Simulation summary

compound & system & method & remark & ⁶⁷Zn QCC magnitude (C_Q), avg. of 5 sites where the metal is Zn [MHz] & minimum magnitude of the ⁶⁷Zn quadrupolar coupling constant C_Q over 5 sites where that atom is Zn [MHz] & largest absolute ⁶⁷Zn NQCC (C_Q) of 5 sites with Zn in that position [MHz] & site-to-site variation in the absolute ⁶⁷Zn quadrupole coupling constant C_Q (1σ, 5 zinc sites) [MHz] \\
\hline
amorphous InGaZnO4 of low density (5.24 g/cm³) & nearest metal to an H on metal at an O vacancy holding two H (charge 0) & DFT-r2SCAN & such values missed their lab check; a learned potential made the glass; most sites include a lasting rearrangement of the glass & 26.4 & 16.1 & 34.1 & 7.2 \\